Computed values

When the band of the symmetric C-H stretch of CH3 bonded to three Ru (one mode per cell) at the reacting site before the step Me* → CH2* + H* (earlier: Me is adsorbed alone) on clean (0001) surface of ruthenium (1.0 nm² per periodic cell) is calculated with rev-vdW-DF2 (remark: not checked against measurements), the infrared intensity (per cell, field normal to the surface) is 0.1 km/mol.
When the AlH(CH3)2 adsorbate on the Al termination of Al3Ti(110) with an existing N(CH3)2 adlayer (3.6 N(CH3)2 nm⁻²) (slab cell with a surface area of 1.4 nm²) is calculated with rev-vdW-DF2 (remark: this method missed its lab check on clean surfaces; the layer rearranges into a higher form than its reference, and a lower one may exist; an adsorbed state may be short-lived; it may split as it lands), the adsorption energy (negative if bound) is -1.15 eV.
We ran RPBE on r2SCAN geometries on Fe diffusion by exchange with a vacancy in Ti in P6_3/mmc (substitutional on the Ti site, paired with V_Ti) (remark: not checked against measurements; a lower path may be missing) and found that its migration barrier (within the (001) plane) is 0.63 eV and its top of the highest hop in which the guest moves (above the lowest guest-vacancy pair) is 0.63 eV.
When interstitial oxygen just below the rhodium (111) surface (adsorbate density 14.2 O nm⁻² (8/cell), lowest-energy position of the weakest-bound atom for depths from 2.15 to 4.3 Å, remaining adsorbates on the surface) is calculated with rev-vdW-DF2, the largest displacement of a host atom (in the cell, from all its O atoms together) is 0.35 Å and the strain energy of the host lattice (in the cell, from all its O atoms together) is 2.44 eV.